formula & space group & system & theory & calculated band gap [eV] & expt. \\
\hline
NaAu3ZrSe4 & P-43m & - & r2SCAN0 & 1.74 & - \\
AlSiTe3 & P-31m & - & HISS+SOC & 1.69 & - \\
MoAu & No. 67 & - & LDA & 0.00 & - \\
monoclinic In2 S1 Se1 Te1 & Cc, No. 9 & - & HSE & 2.31 & - \\
SnSTe & No. 14 & - & r2SCAN+D3(BJ) & 1.29 & - \\
Cu$_3$Ir & No. 139 & - & HSEsol & 0.00 & - \\
Hf$_4$PdAl & No. 97 & - & HSE & 0.00 & - \\
Cs$_2$SrSe$_2$O$_8$ & No. 166 & - & HSE & 6.16 & - \\
Sr$_2$P$_2$O$_7$ (strontium pyrophosphate) & No. 12 & under +3.38% shear between [001] and [010] & DSH & 9.27 & - \\
Zr$_2$VMn & No. 166 & in the unit cell of Zr$_2$VW & HSEsol & 0.00 & - \\
W3Li2 & I4/mmm & - & HSE & 0.00 & - \\
TaW$_2$Ga & No. 123 & in the unit cell of TaV$_2$Ga & MS-PBEl & 0.00 & - \\
YAlO$_3$ (yttrium orthoaluminate) & No. 74 & -1% uniaxial strain parallel to [100] & DD-r2SCANH+SOC & 7.23 & - \\
stannite copper manganese tin sulfide & - & ε$_{biax}$ = +1.5% in the (110) plane, all other strains zero & HSE & 1.24 & unstrained Cu2MnSnS4 (stannite, I-42m): band gap 1.59 eV (direct) \\
tetragonal Cd1 In2 La1 Zn1 & I4mm, No. 107 & - & HSE & 0.00 & - \\
MgIn$_2$GeN$_4$ & No. 121 & - & HISS & 2.86 & - \\